Computed values

r²SCAN+rVV10 run on a shorted capacitor of polar (Pca21) ZrO2 (001) between O-ended IrO2(100) electrodes, 8 cation planes thick, rutile IrO2 strained to fit the film, single domain, polarization counted from cubic fluorite, polarity named as it started, at the interface that the polarization points away from (remark: not checked against measurements; the film didn't stay uniform, so its phase and any polarization are only the starting ones; an electrode reconstructed; an interface reacted; the film reconstructed here) finished: d_int (last cation plane of the film to first plane of the electrode) = 1.59 Å, out-of-plane buckling of the electrode's atomic layer adjacent to the film = 0.64 Å, σ_Bader (electrode half next to the interface) = -1.29 e/nm², avg. Bader charge, outermost film O = -1.12 e, maximum O–cation rumpling at the film's termination (positive for O outward) = 1.71 Å
r²SCAN+rVV10 run on ferroelectric o-phase (Pca21) ZrO2 (001) layer between two grounded N-terminated MoN (0001) contacts, 8 cation planes thick, NiAs-type MoN strained to fit the film, abrupt single-domain model, polarization counted from cubic fluorite, at the interface that the polarization points toward (remark: not checked against measurements; the electrode is strained by up to 7.6%; an electrode reconstructed; the film reconstructed here) finished: d_int (last cation plane of the film to first plane of the electrode) = 1.79 Å, out-of-plane buckling of the electrode's atomic layer adjacent to the film = 0.30 Å, σ_Bader (electrode half next to the interface) = -4.73 e/nm², avg. Bader charge, outermost film O = -1.06 e, maximum O–cation rumpling at the film's termination (positive for O outward) = 0.45 Å
r²SCAN+rVV10 run on P4mm KNbO3(001) ferroelectric capacitor with SrO-terminated SrNbO3(001) top and bottom electrodes in short circuit, 17 cation planes thick, ending in NbO2, cubic perovskite SrNbO3 strained to fit the film, abrupt single-domain model, at the interface that the polarization points toward (remark: not checked against measurements) finished: d_int (last cation plane of the film to first plane of the electrode) = 2.08 Å, out-of-plane buckling of the electrode's atomic layer adjacent to the film = 0.16 Å, σ_Bader (electrode half next to the interface) = 1.96 e/nm², avg. Bader charge, outermost film O = -1.31 e, maximum O–cation rumpling at the film's termination (positive for O outward) = 0.25 Å
r²SCAN+rVV10 run on wurtzite Al0.67Sc0.33N(0001) thin-film capacitor with its top and bottom Al(111) electrodes shorted together, 8 cation planes thick, ordered alloy with zigzag chains of the rarer cation, fcc Al strained to fit the film, abrupt single-domain model, with 1/3 F added for each outermost cation at its top interface, polarized away from the top interface, at the interface that the polarization points toward (remark: not checked against measurements; an electrode reconstructed) finished: d_int (last cation plane of the film to first plane of the electrode) = 2.72 Å, out-of-plane buckling of the electrode's atomic layer adjacent to the film = 0.04 Å, σ_Bader (electrode half next to the interface) = -2.79 e/nm², avg. Bader charge, outermost film N = -2.24 e, maximum N–cation rumpling at the film's termination (positive for N outward) = -0.50 Å
r²SCAN+rVV10 run on shorted capacitor of wurtzite Al0.67Sc0.33N (0001) on Pt(111) and under Al(111), 8 cation planes thick, ordered alloy with zigzag chains of the rarer cation, fcc Pt and fcc Al strained to fit the film, abrupt single-domain model, polarized away from the top interface, at the interface that the polarization points away from (remark: not checked against measurements; an electrode reconstructed) finished: d_int (last cation plane of the film to first plane of the electrode) = 2.60 Å, out-of-plane buckling of the electrode's atomic layer adjacent to the film = 0.84 Å, σ_Bader (electrode half next to the interface) = 6.00 e/nm², avg. Bader charge, outermost film N = -2.28 e, maximum N–cation rumpling at the film's termination (positive for N outward) = 0.59 Å
r²SCAN+rVV10 run on a shorted capacitor of wurtzite AlN (0001) between SrO-ended SrNbO3(001) electrodes, 8 cation planes thick, cubic perovskite SrNbO3 strained to fit the film, abrupt single-domain model, at the interface that the polarization points toward (remark: not checked against measurements; the electrode is strained by up to 5.7%; an electrode reconstructed) finished: d_int (last cation plane of the film to first plane of the electrode) = 2.40 Å, out-of-plane buckling of the electrode's atomic layer adjacent to the film = 1.14 Å, σ_Bader (electrode half next to the interface) = -3.48 e/nm², avg. Bader charge, outermost film N = -2.40 e, maximum N–cation rumpling at the film's termination (positive for N outward) = -0.32 Å
r²SCAN+rVV10 run on short-circuited Ti(0001)/wurtzite Al0.67Sc0.33N(0001)/Ti(0001) capacitor, 8 cation planes thick, ordered alloy with zigzag chains of the rarer cation, hcp Ti strained to fit the film, single domain, at the interface that the polarization points toward (remark: not checked against measurements; an electrode reconstructed; an interface reacted) finished: d_int (last cation plane of the film to first plane of the electrode) = 2.33 Å, out-of-plane buckling of the electrode's atomic layer adjacent to the film = 2.01 Å, σ_Bader (electrode half next to the interface) = 16.72 e/nm², avg. Bader charge, outermost film N = -1.94 e, maximum N–cation rumpling at the film's termination (positive for N outward) = 3.03 Å
r²SCAN+rVV10 run on wurtzite AlN(0001) thin-film capacitor with its top and bottom Pt(111) electrodes shorted together, 8 cation planes thick, fcc Pt strained to fit the film, abrupt single-domain model, at the interface that the polarization points toward (remark: not checked against measurements; an electrode reconstructed) finished: d_int (last cation plane of the film to first plane of the electrode) = 2.37 Å, out-of-plane buckling of the electrode's atomic layer adjacent to the film = 0.09 Å, σ_Bader (electrode half next to the interface) = -6.86 e/nm², avg. Bader charge, outermost film N = -2.36 e, maximum N–cation rumpling at the film's termination (positive for N outward) = -0.60 Å
r²SCAN+rVV10 run on wurtzite Al0.75Sc0.25N(0001) capacitor with B-terminated TiB2(0001) electrodes under short-circuit boundary conditions, 8 cation planes thick, ordered alloy with zigzag chains of the rarer cation, AlB2-type TiB2 strained to fit the film, abrupt single-domain model, at the interface that the polarization points away from (remark: not checked against measurements; the electrode is strained by up to 6.8%) finished: d_int (last cation plane of the film to first plane of the electrode) = 2.32 Å, out-of-plane buckling of the electrode's atomic layer adjacent to the film = 0.52 Å, σ_Bader (electrode half next to the interface) = 5.27 e/nm², avg. Bader charge, outermost film N = -2.21 e, maximum N–cation rumpling at the film's termination (positive for N outward) = 0.54 Å
r²SCAN+rVV10 run on a shorted capacitor of tetragonal (P4mm) KNbO3 (001) between Co-ended CoAl(001) electrodes, 17 cation planes thick, ending in NbO2, CsCl-type CoAl strained to fit the film, abrupt single-domain model, at the interface that the polarization points away from (remark: not checked against measurements) finished: d_int (last cation plane of the film to first plane of the electrode) = 1.92 Å, out-of-plane buckling of the electrode's atomic layer adjacent to the film = 0.00 Å, σ_Bader (electrode half next to the interface) = 0.74 e/nm², avg. Bader charge, outermost film O = -1.19 e, maximum O–cation rumpling at the film's termination (positive for O outward) = 0.03 Å
r²SCAN+rVV10 run on P4mm PbTiO3(001) ferroelectric capacitor with RuO2-terminated SrRuO3(001) top and bottom electrodes in short circuit, 17 cation planes thick, ending in PbO, at -1% biaxial strain, cubic perovskite SrRuO3 strained to fit the film, abrupt single-domain model, at the interface that the polarization points away from (remark: not checked against measurements) finished: d_int (last cation plane of the film to first plane of the electrode) = 2.39 Å, out-of-plane buckling of the electrode's atomic layer adjacent to the film = 0.13 Å, σ_Bader (electrode half next to the interface) = 0.31 e/nm², avg. Bader charge, outermost film O = -1.08 e, maximum O–cation rumpling at the film's termination (positive for O outward) = 0.37 Å
r²SCAN+rVV10 run on shorted capacitor of (0001)-oriented wurtzite-type AlN with (001)-oriented, LaO-terminated LaNiO3 electrodes, 8 cation planes thick, cubic perovskite LaNiO3 strained to fit the film, abrupt single-domain model, at the interface that the polarization points away from (remark: not checked against measurements; an electrode reconstructed) finished: d_int (last cation plane of the film to first plane of the electrode) = 2.88 Å, out-of-plane buckling of the electrode's atomic layer adjacent to the film = 0.15 Å, σ_Bader (electrode half next to the interface) = 3.16 e/nm², avg. Bader charge, outermost film N = -2.25 e, maximum N–cation rumpling at the film's termination (positive for N outward) = 0.58 Å